Calculated properties

compound & case & method & remark & result \\
\hline
the reaction Ru(CH2CHCH2)2(cod)* → Ru(CH2CHCH2)(CH2CHCH)(cod)* + H* on Ru(0001) precovered with 7.5 CO per nm² & 1.59 nm² cell, cod: 1,5-cyclooctadiene & rev-vdW-DF2 & this method missed its lab check on clean surfaces' barriers; the clean surface's value is doubtful & ΔE$_{TS}$ relative to the clean surface (gas-phase reference for both) 0.16 eV \\
gaseous ZnMe(NMe2) & name: (dimethylamido)(methyl)zinc & binary-encounter-Bethe (BEB) theory on G0W0 levels//ωB97X-D3(BJ) & not checked against measurements & Maxwellian-averaged ionization rate coefficient at an electron temperature of 2 eV 5.8e-16 m³/s; Maxwellian-averaged ionization rate coefficient at an electron temperature of 3 eV 3.7e-15 m³/s; Maxwellian-averaged ionization rate coefficient at an electron temperature of 5 eV 2.1e-14 m³/s; Maxwellian-averaged ionization rate coefficient at an electron temperature of 10 eV 1e-13 m³/s \\